{"formula": "monoclinic potassium magnesium fluoride (K2Mg3F8)", "sg": "C2/m, monoclinic", "xc": "DFT-r2SCAN", "average Bader volume per K atom [Å³]": 19.7, "average Bader volume per Mg atom [Å³]": 4.5, "average Bader volume per F atom [Å³]": 16.3}
{"formula": "MgPd6As2", "sg": "C2/m", "xc": "DFT-r2SCAN", "average Bader volume per Mg atom [Å³]": 5.2, "average Bader volume per Pd atom [Å³]": 17.1, "average Bader volume per As atom [Å³]": 15.3}
{"formula": "hexagonal iron tantalum sulfide (FeTa3S6)", "sg": "P6_322, hexagonal", "xc": "DFT-r2SCAN", "average Bader volume per Fe atom [Å³]": 10.6, "average Bader volume per Ta atom [Å³]": 13.0, "average Bader volume per S atom [Å³]": 21.3}
{"formula": "Y2Rh3CuGe4", "sg": "P-4m2", "xc": "DFT-r2SCAN", "average Bader volume per Y atom [Å³]": 15.6, "average Bader volume per Rh atom [Å³]": 20.5, "average Bader volume per Cu atom [Å³]": 14.5, "average Bader volume per Ge atom [Å³]": 16.9}
{"formula": "Ir4Ga8B", "sg": "I41/acd", "xc": "DFT-r2SCAN", "average Bader volume per Ir atom [Å³]": 20.3, "average Bader volume per Ga atom [Å³]": 12.9, "average Bader volume per B atom [Å³]": 7.3}
{"formula": "Sc6SiP2Se3", "sg": "C2/m", "xc": "DFT-r2SCAN", "average Bader volume per Sc atom [Å³]": 11.1, "average Bader volume per Si atom [Å³]": 29.2, "average Bader volume per P atom [Å³]": 27.8, "average Bader volume per Se atom [Å³]": 29.3}
{"formula": "orthorhombic cesium manganese selenide (Cs2MnSe3)", "sg": "Cmcm, orthorhombic", "xc": "r2SCAN+rVV10", "average Bader volume per Cs atom [Å³]": 38.2, "average Bader volume per Mn atom [Å³]": 11.7, "average Bader volume per Se atom [Å³]": 36.8}
{"formula": "KNO3 phase IV", "sg": "Pnma", "xc": "DFT-r2SCAN", "average Bader volume per K atom [Å³]": 18.7, "average Bader volume per N atom [Å³]": 5.7, "average Bader volume per O atom [Å³]": 15.2}
{"formula": "Ag7SeF5", "sg": "Cmcm", "xc": "DFT-r2SCAN", "average Bader volume per Ag atom [Å³]": 17.0, "average Bader volume per Se atom [Å³]": 21.4, "average Bader volume per F atom [Å³]": 11.6}
{"formula": "monoclinic TcSbO2F8", "sg": "P2_1/c, monoclinic", "xc": "r2SCAN+rVV10", "average Bader volume per Tc atom [Å³]": 8.9, "average Bader volume per Sb atom [Å³]": 8.2, "average Bader volume per O atom [Å³]": 15.3, "average Bader volume per F atom [Å³]": 14.6}
{"formula": "Gd3Sb5O12", "sg": "I-43m", "xc": "DFT-r2SCAN", "average Bader volume per Gd atom [Å³]": 14.4, "average Bader volume per Sb atom [Å³]": 22.0, "average Bader volume per O atom [Å³]": 14.1}
{"formula": "orthorhombic Y-Co-Ru compound Y3Co3Ru", "sg": "Cmcm, orthorhombic", "xc": "DFT-r2SCAN", "average Bader volume per Y atom [Å³]": 16.5, "average Bader volume per Co atom [Å³]": 19.7, "average Bader volume per Ru atom [Å³]": 24.7}